Computed values

HSE06 (relaxed in HSE06) + transition-state theory with r2SCAN prefactors predicts that an O vacancy in amorphous InGaZnO4 (cooled at 270 K/ps) (168-atom sample no. 3) (remark: a learned potential made the glass; not checked against measurements; corrected for the glass's own relaxation) has a log10 of the defect's diffusivity in cm²/s (charge +2, at 100 °C) of -19.8, a log10 of the defect's diffusivity in cm²/s (charge +2, at 200 °C) of -16.0, a log10 of the defect's diffusivity in cm²/s (charge +2, at 300 °C) of -13.5 and a log10 of the defect's diffusivity in cm²/s (charge +2, at 400 °C) of -11.8.